Computed values

| compound | case | method | remark | log10 of the uptake rate ratio of W(110) to SiOCH at 250 °C | log10 of the uptake rate ratio of W(110) to SiOCH at 350 °C |
|---|---|---|---|---|---|
| bare W(110) versus methylated amorphous SiO2 (a model of SiOCH), with 2.8 Si-CH3 and 1.4 OH per nm² | initial uptake of bis(ethylcyclopentadienyl)ruthenium after the inhibitor bis(dimethylamino)dimethylsilane (100 Pa; a layer with a one-molecule gap in each cell wherever it stays, which leaves SiOCH with none), precursor at 10 Pa | transition-state theory on r2SCAN+rVV10 (no better than guessing on published processes) | this method missed its lab check on sticking probabilities; first steps on ideal surfaces, not a film's selectivity; one patch of a glass that a learned potential made; the slab may have a lower form; this approach missed its lab check on selectivity; uptake on SiOCH may be too high; uptake on W(110) may be too high | 18.6 | 15.6 |